Q: What does HSE give for the (010) SrCaAuAl surface [Amm2] (6.5 Å thick film) (remark: doubtful: it includes the strain energy of another functional's geometry)?
A: The surface energy is 0.67 J/m^2.

Task: estimate the GGA-PBEsol result for As substituting for Ti in alpha-Ti [P63/mmc] (1 in 36).
Answer: electronic density of states near the Fermi level (within about 0.4 eV) 1.257 states/eV per atom

Task: estimate the HSE result for CaIrO3-type NaCoF₃.
Answer: cell parameter a 3.058 Å, b lattice parameter 10.21 Å, unit cell dimension c 7.450 Å, ρ_calc 3.966 g/cm^3, nearest-neighbor distance averaged over all atoms 2.097 Å and shortest nearest-neighbor distance 2.026 Å

Task: estimate the vdW-DF2 result for a cobalt dopant on a tin site in A15 Nb₃Sn (1 in every 8 substituted).
Answer: substitution energy 0.22 eV

Task: estimate the GGA-PBEsol result for a neutral argon interstitial defect in InAlP₂ [P-4m2] (vs. pure elements, 32 atoms/cell).
Answer: energy of formation 4.48 eV

Q: What does GGA-PBEsol give for the (100) TiPtAuCu surface [I-4m2] (11.7 Å thick film) (remark: doubtful)?
A: The electronic density of states near the Fermi level (within about 0.2 eV) is 0.771 states/eV per atom.

Task: estimate the optB88-vdW result for MgInBi [Pnma].
Answer: electronic density of states near the Fermi level (within about 0.4 eV) 0.243 states/eV per atom

Q: What does GGA-PBEsol give for a neutral lithium interstitial defect in K₄CdCl₆ [R-3c] (44-atom supercell) (remark: doubtful: the moment doesn't fit the electron count, so bands are partly filled on this k-mesh)?
A: The total spin magnetic moment of the cell is 0.750 Bohr magnetons and the largest local magnetic moment (spin contribution) is 0.124 Bohr magnetons.

Q: What does HSE give for a neutral phosphorus vacancy (site 2 of 4) in B₇P₄AsSb₂ [Cm] (28-atom supercell)?
A: The theoretical energy of the lowest unoccupied state relative to the highest occupied state is 0.000 eV.

Task: estimate the TM result for a neutral Kr interstitial in EuMg2Sb2 [P-3m1] (30-atom cell).
Answer: electronic density of states near the Fermi level (within about 0.4 eV) 1.429 states/eV per atom, spin polarisation in the vicinity of the Fermi level 97.21 %, total spin magnetic moment of the cell 42 Bohr magnetons and largest local magnetic moment (spin contribution) 6.514 Bohr magnetons

Task: estimate the r²SCAN result for a neutral ruthenium vacancy (site 1 of 2) in TiRu₃O₈ [P2/m] (48-atom supercell).
Answer: electronic density of states near the Fermi level (within about 0.4 eV) 0.513 states/eV per atom

Q: What does HSE give for the (010) MgY₃Ir₂RhZn₂ surface [Amm2] (12.3 Å thick film)?
A: The electronic density of states near the Fermi level (within about 0.2 eV) is 0.262 states/eV per atom.

Q: What does HSE give for the (100) surface of PtPd3Ag2 [P21/m] (7.9 Å film)?
A: The work function is 5.10 eV.

Q: What does HSE give for an iron dopant on a germanium site in Ti₅Ge₃ [P6₃/mcm] (1 in every 12 substituted)?
A: The substitution energy is 3.66 eV.

Task: estimate the TASK result for an atomically thin sheet of NaSnBr₃ [Cmc2₁] (1-layer slab).
Answer: electron affinity 3.00 eV

Q: What does HSE give for a neutral gallium vacancy (site 5 of 8) in Ga₈PAs₄Sb₃ [Cm] (vs. pure elements, 32 atoms/cell) (remark: doubtful: it includes the strain energy of another functional's geometry)?
A: The energy of formation is 3.20 eV.